Within DFT-r2SCAN, Ni3Cu3Sn2 (space group R-3m) (at 15 GPa) is found to have a near-Fermi-level density of states (DOS, window half-width ≈ 0.2 eV) of 0.403 states/eV per atom.

Within PBE+D3(BJ), VMoS2Se2 (space group P-6m2) (+2.4% biaxial strain in the (0001) plane, other dimensions held) is found to have a near-Fermi-level density of states (DOS, window half-width ≈ 0.2 eV) of 0.188 states/eV per atom, a spin polarisation near the Fermi level of -25.07 %, a maximum local spin moment of 0.886 Bohr magnetons, a ΔE vs. the undeformed cell of 13.79 meV/atom and a mean biaxial stress (tension positive) of 4.992 GPa.

Within DFT-PBEsol, Pd2Co3 (space group R-3m, no. 166) (+0.8% biaxial strain in the (001) plane) is found to have a near-Fermi-level density of states (DOS, window half-width ≈ 0.2 eV) of 1.006 states/eV per atom, a spin polarisation near the Fermi level of -69.42 %, a maximum local spin moment of 1.896 Bohr magnetons, a ΔE vs. the undeformed cell of 2.117 meV/atom and a mean biaxial stress (tension positive) of 3.385 GPa.

Hg3SeTe2 (space group P-3m1, no. 164) (at 1 GPa) was studied in SCAN (remark: doubtful), where its near-Fermi-level density of states (DOS, window half-width ≈ 0.2 eV) equals 0.516 states/eV per atom.